DFT results

DFT (PBEsol) run on AgAlS2 (P3m1, No. 156), substitutional Mo impurity at the Ag site (MoAg), 1 in 9 finished: total spin magnetic moment of the cell = 5 Bohr magnetons, largest local magnetic moment (spin contribution) = 2.655 Bohr magnetons
hybrid DFT (HSE06) run on K4H3Cl (Cmmm, No. 65), neutral vacant H site (VH) (site 1 of 2), 48-atom cell finished: computed max. energy gap near E_F = 2.555 eV, computed HOMO-LUMO energy gap ΔE_HL = 1.266 eV, total spin magnetic moment of the cell = 1 Bohr magnetons, largest local magnetic moment (spin contribution) = 0.024 Bohr magnetons
DFT (PBEsol) run on Sr2Pd3ZnSi4 (C222, No. 21), substitutional Ni impurity at the Pd site (NiPd) (4-fold site), 1 in 9 finished: DOS near E_F (about ±0.4 eV) = 0.415 states/eV per atom
DFT (r2SCAN) run on La2Cu2O5 (Pbam, No. 55), substitutional Zr impurity at the Cu site (ZrCu), 1 in 8 (remark: doubtful) finished: energy of substitution = -6.22 eV
r²SCAN+rVV10 run on Mg4MnPd5 (P4/mmm), (110) surface, 8.5 Å film (remark: not the ground state) finished: E_vac − E_F = 4.14 eV
DFT (r2SCAN) run on Ti5Ta2Pd (Fmm2, No. 42), neutral O interstitial (O(i)), 32-atom cell, from the pure elements finished: defect formation enthalpy ΔH_f = -5.54 eV
DFT (r2SCAN) run on beta-OsP4 finished: cell volume per atom = 15.6 Å³ per atom
OFR2 run on SrAg6In4 (P3, No. 143) finished: DOS near E_F (about ±0.4 eV) = 0.388 states/eV per atom
hybrid DFT (HSE06) run on MgZnSn3O8 (Cm, No. 8), neutral vacant Sn site (VSn) (site 1 of 2), 26-atom cell finished: computed max. energy gap near E_F = 1.905 eV, computed HOMO-LUMO energy gap ΔE_HL = 1.905 eV, total spin magnetic moment of the cell = 4 Bohr magnetons, largest local magnetic moment (spin contribution) = 0.850 Bohr magnetons
vdW-DF-C09 run on La2MnAu3Ge4 (P-4m2), neutral Ge-on-Au antisite (4-fold site), 30-atom cell finished: DOS near E_F (about ±0.4 eV) = 0.503 states/eV per atom, spin polarization near the Fermi level = -27.55 %, total spin magnetic moment of the cell = 10.86 Bohr magnetons, largest local magnetic moment (spin contribution) = 3.707 Bohr magnetons
BLYP+D3 run on Bi2SeTe2 (C2/m, No. 12) finished: computed energy band gap = 0.33 eV; vs measured: Bi2SeTe2 (R-3m): band gap = 0.3 eV
DFT (PBEsol) run on L12 TiAl3 (Pm-3m) finished: DOS near E_F (about ±0.4 eV) = 0.539 states/eV per atom
DFT (PBEsol) run on (001)-oriented VMo4 surface (C2/m, No. 12), 10.7 Å film finished: γ_surf = 3.47 J/m²
MEAM (force field) run on Cr2Co5Ni (I4/mmm, No. 139) finished: Hill-averaged shear modulus G_H = 75.56 GPa, Young's modulus (Voigt–Reuss–Hill average) = 202.6 GPa, highest phonon frequency at q = 0 for the cell used in the calculation = 257.7 cm-1, mixing energy relative to CrNi3 and CrCo3 in the Pm-3m structure = -9.155 meV/atom, isotropic Poisson ratio (VRH) = 0.341, v_L (polycrystal) = 6.051 km s⁻¹
SCAN+rVV10 run on RbBrCl2 (P6_3/mmc, No. 194), substitutional Te impurity at the Br site (TeBr), 1 in 8 finished: total spin magnetic moment of the cell = 1.001 Bohr magnetons, largest local magnetic moment (spin contribution) = 0.457 Bohr magnetons
hybrid DFT (HSE06) run on Zr10AlSnSb4 (C2, No. 5), neutral Sb self-interstitial (Sb(i)), 32-atom cell finished: DOS near E_F (about ±0.4 eV) = 0.503 states/eV per atom